Formula  Space group  Case  Functional  Remark  Activation energy for W-vacancy-mediated diffusion at equilibrium under W-rich conditions, referenced to the most stable site [eV]  Q (V_W mechanism, equilibrium, C-rich, from the most stable site) [eV]
trigonal tungsten hemicarbide (W2C)  #162  solute Y atoms, chemical potentials bounded by the elemental phases or spontaneous vacancy formation, competing compounds not considered  r2SCAN  this method missed its lab check  4.26  4.22